Calculated properties

Task: estimate the harmonic transition-state theory on r2SCAN+rVV10//rev-vdW-DF2 result for the elementary step NH3* → NH2* + H* on Br-covered Mo(110) with 6.2 preadsorbed Br atoms per nm² (periodic surface cell of 1.12 square nanometres) (remark: the same calculation in rev-vdW-DF2 missed its lab check on clean surfaces' barriers).
Answer: log10 of the rate constant of the forward reaction in s⁻¹ at 200 °C 3.2, log10 of the rate constant of the forward reaction in s⁻¹ at 300 °C 4.8, log10 of the rate constant of the forward reaction in s⁻¹ at 400 °C 6.0 and log10 of the reverse reaction rate per site in s⁻¹ at unit coverages and 300 °C -1.4

Q: What does rev-vdW-DF2 give for CH3CH2CH2N(CH3)CH3 adsorbed on the Ni/Si termination of NiSi(111)?
A: The ΔE_ZPE,ads is 0.07 eV, the net Bader charge of the adsorbate is -0.03 e, the Δφ on adsorption at 1.16 nm² per adsorbate is -1.29 eV and the highest harmonic vibrational frequency of the adsorbate is 3040 cm^-1.

Task: estimate the r2SCAN + T-matrix and Boltzmann transport result for Hf on Ge's site in zinc-blende GeSi (F-43m) (ordered model, neutral, Hf relaxed off the site) (remark: this method missed its lab check; the real, disordered material conducts heat much less well).
Answer: phonon thermal conductivity at 300 K and a defect density of 1 × 10¹⁷ cm⁻³ 126 W/m·K, lattice thermal conductivity κL (300 K, 1e18 defects/cm³) 113 W/m·K, kL (300 K, defect conc. 1e19 cm⁻³) 71.5 W/m·K and lattice contribution to the thermal conductivity at 300 K with 1 × 10²⁰ defects per cm³ 28.2 W/m·K

Q: What does transition-state theory on r2SCAN+rVV10 give for Mo(CO)6 adsorbed on 4H-SiC(0001), with one H on each top Si atom (0.98 nm² cell, gas at 10 Pa) (remark: not checked against measurements; on the hexagonally stacked one of this polytype's two terraces)?
A: The log10 θ_mol,eq (fractional, non-reactive) at 250 °C is -10.5.

Task: estimate the r2SCAN + T-matrix and Boltzmann transport result for Sb incorporated on the B sublattice in zinc blende BP (defect charge q = 0, n_def = 1 × 10^20 cm^-3, T = 300 K, RTA solution) (remark: this method missed its lab check; rough, as its electronic state depends on the k-points).
Answer: frequency below which phonons contribute 50% of κL 5.7 THz and cutoff phonon mean free path for 50% accumulation of κ_lat 100 nm

Task: estimate the HSE06 on r2SCAN+rVV10 geometries result for zb-GaN:Mg,Nb with Mg on 33.3% and Nb on 16.7% of cation sites (σ = 0, single SQS configuration, Ga24Mg16Nb8N48) (remark: not checked against measurements).
Answer: valence band edge relative to the wurtzite VBM, with levels aligned at the anions 0.22 eV and E_CBM − E_CBM(wurtzite), aligned at the anions -0.50 eV

Q: What does PBE0-D3(BJ) give for the gas-phase reaction Al(CH3CH(CH2)CH3)Cl2 → Al(CH3)Cl2 + CH3CHCH2 (remark: the same calculation in ωB97M-V missed its lab check on main-group barriers)?
A: The activation enthalpy at 298 K (one step) is 142.2 kJ/mol and the single-step activation entropy at 298 K and 1 bar is -16 J/(mol K).

Task: estimate the B2GP-PLYP-D3(BJ)//ωB97X-D3(BJ) result for gaseous NiBr2 (name: nickel dibromide) (remark: not checked against measurements; not a one-electron transition, so may not be a spectrum's first strong band).
Answer: vertical electron affinity (VEA) 3.56 eV and negative-ion vertical detachment energy 3.68 eV

Q: What does RPBE//rev-vdW-DF2 give for Si-terminated PtSi(011) slab (axes b < a < c) carrying adsorbed PtCl(CO)2 (remark: the same calculation in rev-vdW-DF2 missed its lab check; a bond is so stretched that an adsorbate may be little more than its pieces; some starts fell apart, so it may be short-lived)?
A: The energy of formation from Pt(s), CH4(g), H2O(g), HCl(g) and H2(g) is 3.60 eV.

Q: What does rev-vdW-DF2 give for the formation of Rh* and F* from RhF* on the Rh(111) surface with I preadsorbed at an areal density of 4.0 nm⁻² (periodic surface cell of 1.01 square nanometres) (remark: this method puts whole depositions too far uphill)?
A: The energy change of the surface reaction, each species adsorbed on its own is 0.18 eV.

Task: estimate the r2SCAN meta-GGA result for the S_Al substitutional defect at the coincidence interface between NiAl(110) and O-terminated SiO2(0001) (α-quartz) (1 solute per 1.74 nm², 15:8 surface unit cell match, twist angle 30°, SiO2 strain 2.9% and 0.8%) (remark: this method missed its lab check; an idealized interface, with no sites tried inside the SiO2; the partner has distorted; a lower, rearranged form isn't counted; the conductor would break within itself first; the fracture surfaces are metastable; the bare oxygen-rich face may have a lower form).
Answer: change in ideal work of separation per segregant atom, Rice-Wang thermodynamic model, segregant on the NiAl fracture surface (negative if embrittling) -2.28 eV and areal change in work of separation caused by the solute (negative if embrittling), solute on the NiAl fracture surface -0.21 J m⁻²

Q: What does transition-state theory on PBE0-D3(BJ) give for the gas-phase reaction MoHF3 → MoF2 + HF (remark: not checked against measurements; the products need a change of spin)?
A: The log10[k∞(200 °C)/s⁻¹] is -16.2, the log10[k∞(300 °C)/s⁻¹] is -10.9 and the log10[k∞(400 °C)/s⁻¹] is -7.2.

Task: estimate the a collision-limit estimate on ωB97M(2)//PBE0-D3(BJ) result for the gas-phase reaction [AlCl2(OMe)]2 → 2 AlCl2(OMe) (remark: not checked against measurements).
Answer: common logarithm of an upper bound on the high-pressure-limit rate constant in s⁻¹ at 200 °C -11.0, common logarithm of an upper bound on the high-pressure-limit rate constant in s⁻¹ at 300 °C -5.5 and common logarithm of an upper bound on the high-pressure-limit rate constant in s⁻¹ at 400 °C -1.6

Task: estimate the HISS result for a Si dangling bond with three C back bonds near the interface of SiO2 on 4H-SiC{0001} polar faces (0.8 Å into the 4H-SiC from interface 1, the Si face, (0001), of 4H-SiC against SiO2, total charge 0, reaction: Si• + H2O → Si-OH + H) (remark: one path at one site in one model; the released atom ends up bonded, not free; not checked against measurements).
Answer: energy barrier from the initial state to the transition state 1.27 eV, activation energy of the reverse reaction 2.92 eV and energy of the final state relative to the initial state -1.65 eV

Q: What does DFT (PBEsol) give for ZrO2 with molybdenum on 12.5% of its cation sites and charge-compensating vacancies on 6.25% of its cation sites, in the polar orthorhombic Pca2_1 phase (σ = 0, one Zr26Mo4O64 SQS supercell, coherent polarization reversal with polar/spacer layer exchange) (remark: not checked against measurements)?
A: The energy offset of the reversed-polarization state from the starting state, without dopant migration is 5.2 meV per formula unit and the Ps = ΔP/2 along the c axis is 41.8 μC/cm².

Q: What does HSE06 ΔSCF on r2SCAN+rVV10 geometries give for a surface O atom (bonded to Si; accepting an H bond from N, accepting an H bond from O; 0.4 Å below the adsorbate-free surface's top heavy atom) beside reacted trimethyl(pyrrolidino)silane (turned into C7H18NSi (with H from the slab, with no bond to the surface)) on amorphous SiO2 with 4.1 OH groups/nm² (surface concentration Γ = 0.69 nm⁻²) (remark: its lab check passed, but had no case like this; one small patch, and a learned potential made the glass; the surface is metastable, as it has a lower form; other products may be lower)?
A: The EB(O 1s) (adsorbate-free surface E_vac = 0, calibrated to one experimental line) is 535.70 eV and the O 1s CLS relative to the substrate component is -2.47 eV.

Task: estimate the HSE06 hybrid DFT result for P incorporated on the Si sublattice in sinoite (Si2N2O) (charge 0, spin 1/2, about C1 symmetry, nucleus: O with 2 Si at 1.61 Å, 3.82 Å from the atom with the most spin) (remark: this charge is never the stable one).
Answer: isotropic ¹⁷O hyperfine constant A_iso -7.28 MHz, ¹⁷O dipolar hyperfine coupling T (A∥ = a_iso + 2T) -0.64 MHz, oxygen-17 quadrupole coupling constant (QCC) -5.21 MHz, η_EFG 0.13, atomic spin population (Voronoi partitioning) 0.006 electrons and s-projected spin magnetization within the atom's PAW sphere 0.001 electrons

Q: What does r2SCAN+rVV10 give for KNbO3 in its perovskite form ((001) film, +2% biaxial epitaxial strain, Amm2, apc ≤ bpc) (remark: not checked against measurements)?
A: The polar displacement parallel to a averaged over niobium sites is 0.164 Å, the mean Nb polar displacement ⟨ub⟩ is 0.164 Å and the average Nb polar off-centering along c is 0.000 Å.

Q: What does r2SCAN with semicore states give for an O atom (bonded to 1 Ga and 2 Zn at 1.81 to 1.89 Å) in amorphous InGaZnO4 quenched at 3 K/ps (defect-free, melt-quenched sample 4) (remark: such values missed their lab check; a learned potential made the glass)?
A: The ¹⁷O quadrupolar coupling constant C_Q is 4.55 MHz.

Q: What does DFT (PBEsol) give for a single Cu adatom on Cu(111) with Ta in a quarter of its top layer (remark: the same calculation in r2SCAN+rVV10 missed its lab check on metal adatoms; the added element's arrangement is assumed)?
A: The adsorption energy referenced to the isolated gas-phase atom (negative if bound) is -3.275 eV.

Task: estimate the B3LYP-D4/C-PCM result for the second transition state in the aqueous cleavage of the Si-N bond of Si(OH)2-NH in the ring Si(OH)2NH(SiH2NH) (a cluster model of silicon nitride) by F⁻ (3 further explicit waters, etchant at 1 mol/L, associative path; at this point: Si-N breaks and 2 H transfers).
Answer: Si–N distance to the leaving group 1.977 Å and magnitude of the imaginary vibrational frequency 1011 cm^-1

Q: What does scalar-relativistic r2SCAN give for a neutral Co atom interacting with a neutral Te atom in vacuum (lowest of the calculated electronic states)?
A: The ε_HOMO(R = 0.7 Å) is -5.82 eV, the ε_HOMO(R = 0.8 Å) is -6.07 eV, the ε_HOMO(R = 0.9 Å) is -6.13 eV, the ε_HOMO(R = 1 Å) is -5.59 eV, the ε_HOMO(R = 1.1 Å) is -4.89 eV and the ε_HOMO(R = 1.2 Å) is -4.82 eV.

Q: What does harmonic transition-state theory on rev-vdW-DF2 give for the reaction Ir(cyclo[CH2CHCHCHCHCH])(EtCp)* → Ir(EtCp)* + cyclo[CH2CHCHCHCHCH]* on Ir(211) (remark: this method missed its lab check on barriers; close to its periodic image, so may depend on the cell's size; an earlier saddle may be higher)?
A: The log10 of the rate constant of the forward reaction in s⁻¹ at 200 °C is 11.7, the log10 of the rate constant of the forward reaction in s⁻¹ at 300 °C is 11.9, the log10 of the rate constant of the forward reaction in s⁻¹ at 400 °C is 12.0 and the log10 of the reverse reaction rate per site in s⁻¹ at unit coverages and 300 °C is 5.5.

Q: What does PBEsol on HSE06 geometries give for an O interstitial in beta-Si3N4 (charge +1, spin 1/2, about C1 symmetry, nucleus: N with 3 Si at 1.70 to 1.75 Å, 3.29 Å from the atom with the most spin)?
A: The ¹⁴N isotropic hyperfine coupling constant is 5.22 MHz, the axial part b of the ¹⁴N hyperfine interaction (A∥ = a_iso + 2b) is 1.53 MHz, the ¹⁴N NQCC is -2.03 MHz and the atomic spin population (Voronoi partitioning) is 0.028 electrons.

Task: estimate the PBEsol + Boltzmann transport with a constant relaxation time result for Li7Pb2 (P-3m1, #164) (r2SCAN-relaxed structure) (remark: the same calculation in r2SCAN missed its lab check on Hall coefficients for a constant mean free path; so anisotropic that a polycrystal's value can lie far from the mean).
Answer: ordinary low-field Hall coefficient RH for B ∥ a at 295 K (negative for electrons) 8.09 ×10⁻¹⁰ m³/C, low-field ordinary Hall coefficient RH at 295 K for B ∥ c 9.45 ×10⁻¹⁰ m³/C and 295 K ordinary Hall coeff. (low field, avg. over directions, − for electrons, + for holes) 8.54 ×10⁻¹⁰ m³/C

Q: What does rev-vdW-DF2 give for the O_S/V_S complex (vacancy on the opposite side of the layer) in free-standing monolayer 2H-MoS2 (remark: not checked against measurements)?
A: The neutral formation energy from O2 gas and α-S is 1.37 eV.

Q: What does r2SCAN on r2SCAN+rVV10 geometries give for a surface Ru atom (bonded to 2 H, 6 Al and 4 Ru, and to B of the adsorbate; 0.2 Å above the adsorbate-free surface's top heavy atom) beside reacted B2H6 (split into B2H4 (on Ru) and 2 × H (on Ru)) on bare RuAl(110) (coverage 1.00 per nm²) (remark: other products may be lower)?
A: The ground-state QTAIM charge of Ru is -1.35 e and the final-state partial charge on Ru from Bader analysis, including the charge of the core hole is -1.31 e.

Q: What does PBE0-D3(BJ) give for gaseous Mo(O)HF2?
A: The coordination bond length Mo-O, central atom to ligand is 1.645 Å, the coordination bond length Mo-H, central atom to ligand is 1.669 Å, the coordination bond length Mo-F, central atom to ligand is 1.858 Å, the q_IAO of the central Mo is 1.60 e and the q_Bader(Mo), central atom is 2.32 e.

Q: What does RPBE//r2SCAN+rVV10 give for the reaction O(surface) + 2 HCl(g) → 2 Cl(surface) + H2O(g) on originally unterminated anatase TiO2(101) in which 5.2 oxygen atoms per nm² have each been exchanged for 2 chlorine (in-plane supercell area: 1.16 nm2) (remark: not checked against measurements)?
A: The mean differential reaction energy over the range from zero to this coverage is 0.13 eV and the ΔEr averaged over the coverage interval starting at 3.4 nm⁻² and ending at this coverage is 0.75 eV.

Q: What does r2SCAN + transition-state theory with r2SCAN vibrations give for VSi2 (P6_222, #180) (0.2 at.% Si-rich) (remark: this method missed its lab check on diffusion in compounds; leaves out a mechanism that could be faster; a lower path may exist)?
A: The local Arrhenius slope −kB ∂ln D/∂(1/T) at 300 °C for net-transport, non-tracer D of Si within the basal plane is 3.83 eV, the common logarithm of the basal-plane net-transport diffusivity (not the tracer value) of silicon in cm²/s at 100 °C is -51.2, the common logarithm of the basal-plane net-transport diffusivity (not the tracer value) of silicon in cm²/s at 300 °C is -33.2, the common logarithm of the basal-plane net-transport diffusivity (not the tracer value) of silicon in cm²/s at 400 °C is -28.2, the basal-plane Arrhenius prefactor of the net-transport diffusivity of Si, not tracer is 3 cm²/s and the activation volume for net-transport (non-tracer) diffusion of Si in the basal plane is 1.42 atomic volumes.

Q: What does PBE0-D3(BJ)//ωB97X-D3(BJ) give for the gas-phase dissociative electron attachment e⁻ + Ru(acac) → Ru + acac⁻ (acac: acetylacetonato) (remark: not checked against measurements; a ground state's spin is unsure; an atom's spin-orbit lowering may be too small)?
A: The Eth (thermochemical, 0 K) is 0.52 eV.

Task: estimate the PBEsol (partly with r2SCAN force constants) + T-matrix and Boltzmann transport result for F incorporated on the N sublattice in InN (defects of charge +2 at 1 × 10²⁰ cm⁻³, no scattering by free electrons or holes) (remark: the same calculation in r2SCAN missed its lab check on dopants that give free carriers; the defect's scattering is probably a little low; the host's gap nearly or wholly closes in this functional).
Answer: κL (⊥ c, 300 K) 52.0 W/m·K and κL ∥ c at 300 K 52.9 W/m·K